amorphous HfO2 film surface with an areal OH density of 6.7/nm², reaction O-H* + Hf(MeCp)2Me(OMe) → O-Hf(MeCp)2(OMe)* + CH4 (Hf(MeCp)2Me(OMe) = methoxo(methyl)bis(methylcyclopentadienyl)hafnium) at a full inhibitor layer of acetic acid (bound by AcOH + OH* → C2H3O2* + H2O; 6.7 per nm²), less one molecule per cell,, slab cell with a surface area of 1.19 nm²
functional: r2SCAN+rVV10
remark: a spectator ligand has slipped on or left its metal; a surface atom is drawn up, over an unknown barrier; an unconfirmed saddle; one patch of a glass that a learned potential made
Bader atomic charge of the O atom taking part in the reaction, at the transition state: -1.29 e
Bader atomic charge of the H atom taking part in the reaction, at the transition state: 0.52 e
Bader atomic charge of the Hf atom taking part in the reaction, at the transition state: 2.41 e
Bader atomic charge of the C atom taking part in the reaction, at the transition state: -0.48 e

bare NiAl (110) substrate, N atom (bonded to 2 C and Si, and to Al of the surface) of intact adsorbed SiH3(NMe2), surface coverage 1.08 nm⁻²
functional: RPBE ΔSCF on r2SCAN+rVV10 geometries
remark: its lab check passed, but had no case like this
N 1s binding energy (referenced to the Fermi level, calibrated to one measured line): 399.29 eV

gas-phase dissociation Sn(OtBu)⁻ → Sn + OtBu⁻
functional: ωB97M-V//ωB97X-D3(BJ)
remark: not checked against measurements; an atom's spin-orbit lowering may be too small
dissociation energy D_0: 2.31 eV

clean tungsten (110) surface, tetrakis(ethylmethylamido)hafnium adsorbed on a full inhibitor layer of ethanol (bound by EtOH → C2H5O* + ½ H2; 6.7 per nm²), slab cell with a surface area of 1.48 nm²
functional: r2SCAN+rVV10
interatomic distance of the closest molecule–inhibitor hydrogen–hydrogen pair: 2.23 angstrom
vertical position of the precursor's Hf atom relative to the topmost non-hydrogen atom of the unperturbed layer, positive above: 3.7 angstrom
Bader net charge of the adsorbate: 0.01 e

fluorinated rutile SnO2(110), with 9.3 F per nm², reaction Sn(acac)2* + F* + Sn(acac)2(g) → Sn(acac)3* + SnF(acac)(g) at a top Sn atom (originally bonded to 5 O and 1 F), 1.29 nm² cell
functional: rev-vdW-DF2//r2SCAN+rVV10
remark: not checked against measurements; a state may be metastable; crowded by its periodic images; sensitive to the slab's thickness
reaction energy for uptake of the ligand: 0.24 eV

otherwise H-terminated Si(001)-(2×1) with nonrebonded SB steps, reaction SiH4(g) → SiH3* + H* (dissociative adsorption) at two neighbouring atoms of a step's edge (bare Si and bare Si), lateral cell area of 4.73 nm²
functional: r2SCAN+rVV10
remark: this method missed its lab check on barriers; a spin crossing wasn't calculated
transition-state energy relative to the adsorbed state: 0.17 eV
TS energy vs. separated reactants: -0.04 eV
energy barrier of the reverse step: 2.24 eV
ΔE‡_overall, largest rise from any state to a subsequent one: 0.17 eV

tetragonal LuNi4As2 (space group P4_2/mnm), r2SCAN-relaxed structure
functional: HSE06 + Boltzmann transport with a constant relaxation time
remark: the same calculation in r2SCAN missed its lab check on Hall coefficients for a constant mean free path; the mean Hall coefficient's sign depends on the scattering that is assumed; so anisotropic that a polycrystal's value can lie far from the mean
ordinary Hall coefficient for B ∥ a and ωcτ ≪ 1 at 295 K (RH < 0 for electrons): 1.95 ×10⁻¹⁰ m³/C
low-field ordinary RH (295 K, H ∥ c): 5.89 ×10⁻¹⁰ m³/C
ordinary ⟨RH⟩ (295 K, B → 0, orientation average): 3.27 ×10⁻¹⁰ m³/C

the reaction Si3H8* → SiH3SiHSiH3* + H* on Si-terminated TaSi2(10-12)
functional: rev-vdW-DF2
remark: the barrier may be too low, as DFT didn't follow the whole path; it probably has a faster way to split
dTS(Si-H), breaking bond: 1.91 angstrom
imaginary frequency of the transition state (magnitude, rigid slab): 572 cm-1
net QTAIM charge on the adsorbate in the transition state: -0.53 e
zero-point energy contribution to the forward activation barrier: -0.08 eV

amorphous In2O3, O atom (bonded to 4 In; 2.94 Å from the defect) at interstitial H (charge -1; as H on metal; nearest metals In at 1.8 Å, In at 1.9 Å, In at 3.2 Å, In at 3.3 Å and In at 3.4 Å)
functional: LAK on r2SCAN geometries
remark: such values missed their lab check; a learned potential made the glass; usually not the lowest form at this charge; includes a lasting rearrangement of the glass
¹⁷O QCC (C_Q): -1.00 MHz

amorphous In-Ga-O with In:Ga = 1:2, O atom (bonded to 2 In and 1 Ga; 2.88 Å from the defect) at an O vacancy (charge +2; the missing O was bonded to 2 In and 2 Ga; nearest metals In at 2.1 Å, Ga at 2.4 Å, Ga at 2.5 Å, In at 2.5 Å and Ga at 3.6 Å)
functional: HSE06 on r2SCAN geometries
remark: such values missed their lab check; a learned potential made the glass
¹⁷O QCC (C_Q): 5.53 MHz

vacuum-separated ZrO2 (010) slab containing 7 cation layers and constructed from the monoclinic structure (space group P21/c), no adsorbates
functional: r2SCAN+rVV10
remark: not checked against measurements
interlayer separation Δz between cation planes 1 and 2 (plane 1 at the surface, two-face average): 2.409 angstrom
interlayer separation Δz between cation planes 2 and 3 (plane 1 at the surface, two-face average): 2.655 angstrom
interlayer separation Δz between cation planes 3 and 4 (plane 1 at the surface, two-face average): 2.607 angstrom

Al(N(CH3)2)(CH3)2 adsorbed on Mo(110)
functional: r2SCAN+rVV10//rev-vdW-DF2
remark: the same calculation in rev-vdW-DF2 missed its lab check; some starts fell apart, so it may be short-lived
surface binding energy of the adsorbate, Eb (negative if bound): -2.76 eV
reaction energy to form it from solid aluminum and gaseous CH4, NH3 and H2: 0.45 eV